First-principles data

formula & symmetry & case & theory & remark & result \\
\hline
Na4BeAlSi4O12Cl & I-4 & - & r2SCAN & signs depend on the cell's orientation & piezoelectric matrix element e14 (stress-charge form) 0.18 C m⁻²; piezoelectric matrix element e15 (stress-charge form) -0.06 C m⁻²; piezoelectric matrix element e31 (stress-charge form) -0.12 C m⁻²; piezoelectric matrix element e36 (stress-charge form) 0.17 C m⁻² \\
Ba6HfO8 & Fm-3m & valence-band holes & r2SCAN+SOC & - & absolute Seebeck coefficient S(T = 600 K) at doping level N = 1e+18 cm⁻³ 780 uV/K; absolute Seebeck coefficient S(T = 600 K) at doping level N = 1e+19 cm⁻³ 582 uV/K; absolute Seebeck coefficient S(T = 600 K) at doping level N = 1e+20 cm⁻³ 386 uV/K; absolute Seebeck coefficient S(T = 600 K) at doping level N = 1e+21 cm⁻³ 199 uV/K \\